Computed values

Within RPBE, a single Mo adatom at a close-packed step of Pt(100) (remark: the same calculation in r2SCAN+rVV10 missed its lab check on metal adatoms; the adatom is metastable, as it's lower once it enters or rearranges the surface; functionals disagree on its spin) is found to have an adsorption energy at the step foot, relative to the free atom (negative = bound) of -5.471 eV. a single Sb adatom at a B step (with a triangular microfacet) of Hf(0001) was studied in DFT (PBEsol) (remark: not checked against measurements), where its adsorption energy at the step foot, relative to the free atom (negative = bound) equals -5.413 eV.